monoclinic HfO<sub>2</sub>, manganese-on-hafnium substitution (Mn<sub>Hf</sub>), charge 0, spin 3/2, about C1 symmetry, nucleus: Mn with 6 O at 1.84 to 2.16 Å, part of the defect and with the most spin by hybrid DFT (HSE06) (remark: not checked against measurements; the sign means little, as η is near 1) -> ⁵⁵Mn quadrupole coupling constant C<sub>Q</sub> 14.2 MHz, η<sub>Q</sub> 0.94